Simulation summary

ZnBi2MnO6 (R3)
functional: DFT (LDA)
calculated widest gap near the Fermi level: 0.903 eV
calculated gap between filled and empty levels: 0.903 eV

BaLaAlS4 (P21/m), Sc substituting for La, 1 in 4
functional: HISS
calculated widest gap near the Fermi level: 3.103 eV
calculated gap between filled and empty levels: 3.103 eV

Mn2Co4PdPtNi8 (I-42m, no. 121)
functional: PET-OMat-S (machine-learned potential)
transverse speed of sound in a polycrystal: 2.925 km/s
elastic Debye temperature: 427.8 K

In3Ga2P5 (Imm2, no. 44)
functional: DFT-PBEsol
hole mass (harmonic mean over directions): 0.158 m_e
shear modulus (Hill average): 38.79 GPa
Young's modulus (Hill average): 98.85 GPa
Poisson's ratio (Hill average): 0.274
Vickers hardness (empirical estimate): 5.857 GPa

YScPd2(110) surface (Fm-3m, no. 225), 9.5 Å film
functional: SevenNet-l3i5 (machine-learned potential)
surface energy: 0.66 J/m²

Co5Pd (P4/mmm), Cu substituting for Co (site 3 of 3), 20% Cu
functional: DFT-PBEsol
lattice constant a: 2.578 Å
lattice constant c: 10.25 Å
mean distance from the doped site to its 12 nearest neighbours: 2.523 Å
change in volume per atom: 1.371 %

3R beta-CuCNS (R3m, no. 160), Pt-on-Cu substitution (PtCu), 1 in 8
functional: AM05
remark: doubtful: a missing or small moment may come from starting with too little spin, or none
calculated gap between filled and empty levels: 0.000 eV

Ba2PoMnO6 (Fm-3m, no. 225)
functional: vdW-DF-C09
remark: not the ground state
hole mass (harmonic mean over directions): 0.301 m_e
largest spin moment on one atom: 2.671 μB

Mg4Hf4Sb3As (Amm2)
functional: DFT-r2SCAN
bulk modulus: 77 GPa

TiTaCu (P4/nmm, no. 129), neutral Ti vacancy defect (VTi), 24-atom cell
functional: DFT-HSE06
density of states within about 0.4 eV of the Fermi level: 0.719 states/eV per atom

Pt11In5 (P2/m, no. 10), neutral Pt vacancy defect (VPt) (site 3 of 7), 32-atom cell
functional: DFT-r2SCAN
density of states within about 0.4 eV of the Fermi level: 0.403 states/eV per atom

pyrochlore gadolinium iridate, neutral Ir vacancy defect (VIr), 44-atom cell
functional: DFT-PBEsol
mean outward shift of the defect site's first shell of neighbours: 0.233 Å
largest shift of a host atom: 0.283 Å

LaCuZnGa2 (I-4m2, no. 119), Ni-on-Cu substitution (NiCu), 1 in 5
functional: DFT-PBEsol
substitution energy: -0.09 eV

Ba3MgAg2 (P4/mmm)
functional: WC
density of states within about 0.4 eV of the Fermi level: 0.863 states/eV per atom

HfTaPd6 (P63/mmc, no. 194), neutral Ta vacancy defect (VTa), 48-atom cell, from the pure elements
functional: PET-OMAD-S (machine-learned potential)
defect formation energy: 2.06 eV

MgScPd5Pt (I212121)
functional: DFT (LDA)
density of states within about 0.4 eV of the Fermi level: 0.840 states/eV per atom

Pt6Ag5(100) surface (C2/m, no. 12), 22.1 Å film
functional: PET-OMAD-S (machine-learned potential)
surface energy: 1.77 J/m²

Pb4SnS4Se(010) surface (Imm2, no. 44), 11.8 Å film
functional: DFT-PBEsol
surface energy: 0.19 J/m²

NbMo2Si6 (C222, no. 21), vanadium-on-Mo substitution, 1 in 8
functional: DFT-r2SCAN
lattice constant a: 4.685 Å
lattice constant b: 8.052 Å
lattice constant c: 6.511 Å
mean distance from the doped site to its 10 nearest neighbours: 2.612 Å
change in volume per atom: -0.371 %

CaAgAl6 (P4/mmm, no. 123), neutral antisite Ag on the Ca sublattice (AgCa), 32-atom cell, from the pure elements
functional: SevenNet-l3i5 (machine-learned potential)
defect formation energy: 2.04 eV

In3GaPAs3 (P3m1), (11-20) surface, 10.5 Å film
functional: DFT (LDA)
electron affinity: 4.42 eV

Sc4PdZnAl2 (R-3m, no. 166), neutral antisite Zn on the Sc sublattice (ZnSc) (next to 4 Al, 1 Pd and 3 Zn), 32-atom cell, from the pure elements
functional: PET-MAD-S 1.6 (machine-learned potential)
defect formation energy: 0.96 eV

Si8Ge5Sn3 (P3m1, no. 156), neutral Ge vacancy defect (VGe) (site 5 of 5), 64-atom cell
functional: vdW-DF-C09
remark: doubtful: the moment doesn't fit the electron count, so bands are partly filled on this k-mesh
net spin moment of the cell: 0.661 μB
largest spin moment on one atom: 0.233 μB

TiPt (P4/mmm, no. 123)
functional: DFT-HSE06
calculated band gap: 0.00 eV

Mg3Zn5O8 (R3m, no. 160), Sb-on-Mg substitution (SbMg) (site 3 of 3), 1 in 9
functional: DFT-r2SCAN
lattice constant a: 3.247 Å
lattice constant c: 63.54 Å
mean distance from the doped site to its 4 nearest neighbours: 2.303 Å
change in volume per atom: 2.397 %

ZrMo3S8 (P-6m2), In substituting for Mo (site 2 of 2), 1 in 9
functional: r2SCAN+D3(BJ)
lattice constant a: 3.309 Å
lattice constant c: 24.48 Å
mean distance from the doped site to its 6 nearest neighbours: 2.629 Å
change in volume per atom: 2.270 %

LaScSe2, film, in (11-20) orientation,, about 12 Å thick (on the ordered crystal's own axes), with Lu for the outermost La
functional: DFT-HSE06
calculated band gap: 0.00 eV

AgSeO3, neutral antisite Se on the Ag sublattice (SeAg) in a sheet, 20-atom cell, from the pure elements
functional: DFT-PBEsol
defect formation energy: -2.11 eV

PbPdO2 (Imma), neutral Pd vacancy, 32-atom cell
functional: r2SCAN+rVV10
density of states within about 0.4 eV of the Fermi level: 0.326 states/eV per atom

Pd4S (tetrapalladium sulfide) (P-421c, no. 114)
functional: PET-MAD-S 1.6 (machine-learned potential)
energy of formation: -0.24 eV per atom
experimental value: formation enthalpy -16.5 kcal/mol (298 K)

Ti2PdCu2Zn2 (R-3m, no. 166), neutral antisite Pd on the Zn sublattice (PdZn), 28-atom cell
functional: DFT-HSE06
density of states within about 0.4 eV of the Fermi level: 0.390 states/eV per atom
spin polarisation near the Fermi level: -6.25 %
net spin moment of the cell: 5.322 μB
largest spin moment on one atom: 0.775 μB

Pd3CuGa2 (C2/c, no. 15), Ag-on-Cu substitution (AgCu), 1 in 4
functional: r2SCAN+SOC
density of states within about 0.4 eV of the Fermi level: 0.255 states/eV per atom